With PBE, we obtain for PbCoNb (F-43m) a calculated lowest direct bandgap of 1.283 eV.
Calculations on Al2InPAs2 (010) (Cm) (8.1 Å film) with PBE+D4 yield a calculated lowest direct bandgap of 1.525 eV.